crystal	system	method	result
Be-doped wurtzite Zn<sub>0.67</sub>Mg<sub>0.33</sub>O with Be on 16.7% of cation sites	zero stress, single Zn<sub>24</sub>Mg<sub>16</sub>Be<sub>8</sub>O<sub>48</sub> SQS, lowest-energy unconstrained switching path found, 48 f.u. reversed	r2SCAN+rVV10	volume per cation site at the transition state 21.86 Å^3; axial ratio c/a at the transition state 1.586; computed VBM–CBM gap (at the transition state) 2.5 eV
wurtzite AlN with Mg on 25% of the cation sites and Ta on 12.5% of the cation sites	stress-free, one quasi-random Al30Mg12Ta6N48 cell, uniform polarization reversal through the layered hexagonal structure	r2SCAN+rVV10	volume per cation site at the transition state 21.62 Å^3; axial ratio c/a at the transition state 1.335; computed VBM–CBM gap (at the transition state) 1.7 eV
Ga-doped wurtzite AlN with Ga on 33.3% of cation sites	zero stress, single Al<sub>32</sub>Ga<sub>16</sub>N<sub>48</sub> SQS, lowest-energy unconstrained switching path found, 48 f.u. reversed	r2SCAN+rVV10	volume per cation site at the transition state 21.84 Å^3; axial ratio c/a at the transition state 1.633; computed VBM–CBM gap (at the transition state) 3.6 eV
calcium-doped ZrO<sub>2</sub> in the polar Pca2_1 phase, Ca on 3.12% of cation sites with compensating V_O on 1.56% of O sites	(111) film, biaxial strain ε = -2%, one quasi-random cation arrangement in a Zr<sub>31</sub>CaO<sub>63</sub> cell	r2SCAN+rVV10	cell volume per cation 33.33 Å^3; avg. polar displacement of anions vs. ideal fluorite lattice sites 0.287 Å; σ<sub>in</sub>-plane, mean (+ tensile, − compressive) -7.7 GPa
orthorhombic antipolar HfO<sub>2</sub> (space group No. 61, Pbca) containing silicon on 6.25% of its cation sites	film constrained in plane to the (001) net of the polar phase, biaxially strained by -3%, own lowest-energy orientation, alloy modeled by one Hf<sub>30</sub>Si<sub>2</sub>O<sub>64</sub> SQS	r2SCAN+rVV10	cell volume per cation 32.23 Å^3; σ<sub>in</sub>-plane, mean (+ tensile, − compressive) -2.5 GPa
polar orthorhombic (Pca21) HfO2 with Y on 6.25% of the cation sites and compensating vacancies on 1.56% of the O sites	stress-free, one quasi-random Hf30Y2O63 cell, lowest unconstrained path found for polarization reversal in 32 formula units	r2SCAN+rVV10	volume per cation site at the transition state 33.21 Å^3; computed VBM–CBM gap (at the transition state) 3.8 eV
wz-GaN:Ca,Ta with 16.7% Ca and 8.33% Ta as percentages of all cation sites	unstressed, disorder represented by a single Ga<sub>36</sub>Ca<sub>8</sub>Ta<sub>4</sub>N<sub>48</sub> quasirandom cell	r2SCAN+rVV10	cell volume per cation 24.90 Å^3; unit-cell c/a ratio 1.599; mean dimensionless internal parameter, u 0.3813
wz-AlN:Ca,Hf with 8.33% Ca and 8.33% Hf as percentages of all cation sites	(0001) film, biaxial strain ε = -1%, one quasi-random cation arrangement in an Al<sub>40</sub>Ca<sub>4</sub>Hf<sub>4</sub>N<sub>48</sub> cell	r2SCAN+rVV10	cell volume per cation 22.13 Å^3; unit-cell c/a ratio 1.603; mean dimensionless internal parameter, u 0.3830; σ<sub>in</sub>-plane, mean (+ tensile, − compressive) -3.9 GPa
wz-AlN:Zn,Hf with 8.33% Zn and 8.33% Hf as percentages of all cation sites	(0001) film, biaxial strain ε = +3%, one quasi-random cation arrangement in an Al<sub>40</sub>Zn<sub>4</sub>Hf<sub>4</sub>N<sub>48</sub> cell	r2SCAN+rVV10	cell volume per cation 22.44 Å^3; unit-cell c/a ratio 1.501; mean dimensionless internal parameter, u 0.3961; σ<sub>in</sub>-plane, mean (+ tensile, − compressive) 11.2 GPa
magnesium-doped Hf<sub>0.5</sub>Zr<sub>0.5</sub>O<sub>2</sub> in the polar Pca2_1 phase, Mg on 3.12% of cation sites with compensating V_O on 1.56% of O sites	(001) film, -1% biaxial strain, one Zr<sub>16</sub>Hf<sub>15</sub>MgO<sub>63</sub> SQS, lowest-barrier unconstrained switching path found, 32 f.u.	r2SCAN+rVV10	volume per cation site at the transition state 33.05 Å^3; computed VBM–CBM gap (at the transition state) 4.2 eV
zinc-blende-type ZnO alloyed with Cd at a cation fraction of 8.33%	unstressed, disorder represented by a single Zn<sub>44</sub>Cd<sub>4</sub>O<sub>48</sub> quasirandom cell	r2SCAN+rVV10	cell volume per cation 24.00 Å^3
ZrO<sub>2</sub> in the tetragonal P42/nmc structure with La replacing 6.25% of the cations, charge-balanced by vacancies on 1.56% of the O sites	film constrained in plane to the (111) net of the polar phase, biaxially strained by -1%, own lowest-energy orientation, alloy modeled by one Zr<sub>30</sub>La<sub>2</sub>O<sub>63</sub> SQS	r2SCAN+rVV10	cell volume per cation 34.20 Å^3; σ<sub>in</sub>-plane, mean (+ tensile, − compressive) -0.3 GPa